Simulation summary

When Ni5Ag3 (space group #65) is calculated with PBEsol (remark: without LO-TO splitting), the highest optical phonon frequency at Γ is 259 cm⁻¹.